5-layer stack of MoS2 in AbA BcB CaC AbA BaB stacking, stacking listed bottom to top, anions in uppercase
functional: rev-vdW-DF2
remark: not checked against measurements
valence-band maximum (VBM) vs. vacuum above the slab: -5.578 eV
E_CBM − E_vac (top side): -4.667 eV

SiC (silicon carbide) [P6₃mc], interstitial copper at a (0001) triple Shockley-type stacking fault, (5,3) in Zhdanov notation,, 4H polytype, Zhdanov notation read toward the Si face, charge state +1, relative to its most stable bulk site on the lower-energy side of the polar fault
functional: r2SCAN (VASP)
remark: not checked against measurements; uncertain by about 0.01 eV from the potential step across the fault
site energy at 0.3 Å from the fault center toward the cation face, next to 4 C: 0.167 eV
site energy at 0.3 Å from the fault center toward the anion face, next to 4 Si and 6 C: 1.761 eV
E_site (2.2 Å from the fault midplane toward the anion face, neighbors: 4 C): 0.112 eV
site energy at 2.8 Å from the fault center toward the anion face, next to 4 Si and 6 C: 1.721 eV
site energy at 2.9 Å from the fault center toward the cation face, next to 3 C: 0.516 eV
E_site (4.7 Å from the fault midplane toward the anion face, neighbors: 4 C): 0.047 eV